Calculated properties

H_i at the ⟨100⟩ edge dislocation in Ta (#229) (Burgers vector b = ⟨100⟩, ξ = ⟨011⟩, glide on (011), linear defect density of 1 per 9.3 Å) was studied in GGA-PBEsol, where its nearest-neighbor distance of H in the bulk equals 1.90 Å and its net charge on the hydrogen atom from Löwdin population analysis, in the bulk equals -0.10 e.